First-principles data

compound; symmetry; theory; remark; energy of mixing ΔE_mix (reference states: Na3BrI2 and Li3BrI2, both in space group I4/mmm) [meV/atom]
BrI2LiNa2; No. 63; GGA-PBEsol; doubtful: the cell and its end members may not have kept one structure; 9.276